Task: estimate the PBE result for a free-standing 2D crystal of ordered W0.5Mo0.5Te2.
Answer: lowest zone-center optical phonon frequency (negative if imaginary) 70.06 cm⁻¹

Q: What does PBE give for AlIn2Sb2As (space group No. 156)?
A: The lowest zone-center optical phonon frequency (negative if imaginary) is 34.35 cm⁻¹.

Task: estimate the PET-OMat-S (machine-learned potential) result for VNbTiHfN4 (space group No. 10).
Answer: lowest zone-center optical phonon frequency (negative if imaginary) -165.6 cm⁻¹

Task: estimate the MACE-MPA-0 (machine-learned potential) result for Zn6CdO7 (space group No. 44).
Answer: lowest zone-center optical phonon frequency (negative if imaginary) 47.07 cm⁻¹

Task: estimate the PBE result for ordered Sc0.5In0.5N (space group No. 123) (-1.5% [001] uniaxial strain).
Answer: lowest zone-center optical phonon frequency (negative if imaginary) 144.3 cm⁻¹

Task: estimate the Tersoff (force field) result for 4H-SiC (space group P63mc) (+1.5% biaxial strain in the (0001) plane, other dimensions held).
Answer: lowest zone-center optical phonon frequency (negative if imaginary) 230.5 cm⁻¹

Task: estimate the rigid-ion Morse (force field) result for α-PbO2-type TiO2.
Answer: lowest zone-center optical phonon frequency (negative if imaginary) 222.1 cm⁻¹

Q: What does PET-OMat-S+D3(BJ) (machine-learned potential) give for AsAlN2 (space group No. 156)?
A: The lowest zone-center optical phonon frequency (negative if imaginary) is 100.4 cm⁻¹.

Q: What does PET-OMAD-S (machine-learned potential) give for Ga2TaSc (space group No. 25)?
A: The lowest zone-center optical phonon frequency (negative if imaginary) is 31.90 cm⁻¹.

Q: What does MACE-MPA-0 (machine-learned potential) give for Ti4CrAlN2 (space group P-6m2)?
A: The lowest zone-center optical phonon frequency (negative if imaginary) is 85.19 cm⁻¹.

Q: What does PBE give for ordered InP0.5Sb0.5 (space group No. 156)?
A: The lowest zone-center optical phonon frequency (negative if imaginary) is 37.90 cm⁻¹.

Task: estimate the r2SCAN result for a free-standing 2D crystal of ordered AlSe0.5S0.5.
Answer: lowest zone-center optical phonon frequency (negative if imaginary) 131.4 cm⁻¹

Q: What does CHGNet 0.3.0 (machine-learned potential) give for ordered Sn0.25Si0.75 (space group No. 11)?
A: The lowest zone-center optical phonon frequency (negative if imaginary) is 46.39 cm⁻¹.

Task: estimate the PBEsol result for AlIrRuTi (space group No. 99) ((110)-plane biaxial strain: +2.4%).
Answer: lowest zone-center optical phonon frequency (negative if imaginary) 125.7 cm⁻¹

Q: What does PET-OMat-S (machine-learned potential) give for a sheet of NbSSe?
A: The lowest zone-center optical phonon frequency (negative if imaginary) is 154.3 cm⁻¹.

Task: estimate the PBE+D3(BJ) result for WMoS2Se2 (space group P3m1) (-1.5% biaxial strain in the (0001) plane).
Answer: lowest zone-center optical phonon frequency (negative if imaginary) 31.72 cm⁻¹, direction-averaged optical dielectric constant 13.04 and mean long-wavelength refractive index 3.611

Task: estimate the SevenNet-l3i5 (machine-learned potential) result for Nb2ScLaO8 (space group No. 5).
Answer: lowest zone-center optical phonon frequency (negative if imaginary) 91.09 cm⁻¹

Task: estimate the PET-OMat-S (machine-learned potential) result for GdN (space group No. 225) ((110)-plane biaxial strain: -0.5%).
Answer: lowest zone-center optical phonon frequency (negative if imaginary) 66.10 cm⁻¹

Q: What does PBEsol give for In3GaN4 (space group P-43m)?
A: The lowest zone-center optical phonon frequency (negative if imaginary) is 118.0 cm⁻¹.

Task: estimate the PBE result for HgZnSb (space group P4/nmm) (on the lattice of NaZnSb).
Answer: lowest zone-center optical phonon frequency (negative if imaginary) -45.92 cm⁻¹

Task: estimate the rVV10 result for VS2 (space group No. 164).
Answer: lowest zone-center optical phonon frequency (negative if imaginary) 211.0 cm⁻¹

Task: estimate the PET-OMAD-S+D3(BJ) (machine-learned potential) result for Zn3SeTe2 (space group P3m1).
Answer: lowest zone-center optical phonon frequency (negative if imaginary) 26.23 cm⁻¹

Q: What does AM05 give for ordered Sn0.5Ge0.5O2 (space group No. 65) (+0.5% [100] uniaxial strain)?
A: The lowest zone-center optical phonon frequency (negative if imaginary) is 60.86 cm⁻¹.

Task: estimate the LDA result for GeZnSSe (space group No. 38).
Answer: lowest zone-center optical phonon frequency (negative if imaginary) -90.76 cm⁻¹